DFT results

HSE06 gives HfWCu₄ (F4̄3m) (remark: doubtful) a bulk modulus of 153 GPa.

HISS predicts that TiAl₃Co₄ (Im3̄m) has a bulk modulus of 208 GPa.

PBEsol predicts that Nb₃Pd (Pm3̄n) has a bulk modulus of 202 GPa.

SevenNet-l3i5 (machine-learned potential) gives Zr₂Ir₃In₂ (R3̄m) a bulk modulus of 146 GPa.

HSE03 gives La6MnZnN2 (I4/mmm) (remark: doubtful) a bulk modulus of 46 GPa.

HISS gives La3CoSb (Pm-3m) a bulk modulus of 53 GPa.

PBEsol gives Ga2TeSe (P4mm) a bulk modulus of 50 GPa.

HISS gives NiAlSb (F4̄3m) a bulk modulus of 124 GPa.

SOGGA11 gives In₅PAs₄ (I4̄m2) a bulk modulus of 57 GPa.

HSE06 predicts that Au6Pd (P4/mmm) has a bulk modulus of 129 GPa.

r²SCAN gives CsCl-type CaPd (Pm-3m) a bulk modulus of 62 GPa.

PBEsol predicts that Ti4Pt (R-3m) has a bulk modulus of 151 GPa.

PET-OMAD-S (machine-learned potential) predicts that Li6Cl2I3Br (P1) has a bulk modulus of 19 GPa.

PET-OMat-S (machine-learned potential) predicts that Pt2NiIn (P4/mmm) has a bulk modulus of 177 GPa.

MACE-MPA-0 (machine-learned potential) predicts that NaSc₂NbO₆ (R3) has a bulk modulus of 115 GPa.

PET-MAD-S 1.6 (machine-learned potential) predicts that K2AgAuH6 (I4/mmm) has a bulk modulus of 23 GPa.

PBEsol gives In₂GaSb₃ (P3m1) a bulk modulus of 45 GPa.

PBEsol gives Bi₂S₂Se (Immm) a bulk modulus of 40 GPa.

HSE06 gives AgHg₂Cu₃ (P3̄m1) a bulk modulus of 96 GPa.

HISS gives LiZn₂AlSe₄ (I4̄2m) a bulk modulus of 55 GPa.

HISS gives ZnRh₂NiC (P4/mmm) a bulk modulus of 247 GPa.

PBEsol predicts that CsRbHgTe (F-43m) has a bulk modulus of 15 GPa.

PET-OMat-S (machine-learned potential) gives CdPbP2 (I-42d) a bulk modulus of 48 GPa.

PBEsol gives ZrTiZn₄ (Pmmm) a bulk modulus of 113 GPa.

PET-OMAD-S (machine-learned potential) predicts that LaLi₄In (Cmmm) has a bulk modulus of 24 GPa.

PBEsol gives Ba₂SnNbO₆ (Fm3̄m) a bulk modulus of 138 GPa.

PBEsol predicts that barium monoxide (BaO) (P6₃/mmc) has a bulk modulus of 63 GPa. Experiment gives BaO (NaCl type, Fm-3m) a bulk modulus of 69 GPa.

PET-MAD-S 1.6 (machine-learned potential) predicts that HfTi₂C₂ (R3̄m) has a bulk modulus of 163 GPa.

PET-MAD-S 1.6 (machine-learned potential) gives Cd₅SSeTe₃ (R3m) a bulk modulus of 42 GPa.

PET-OMat-S (machine-learned potential) gives Ni₂Ga₂Si (P3̄m1) a bulk modulus of 133 GPa.

r²SCAN gives K₂CdSnBr₆ (R3) a bulk modulus of 24 GPa.

PET-OMat-S (machine-learned potential) predicts that Ru₄Al₃Ge (P4/mmm) has a bulk modulus of 198 GPa.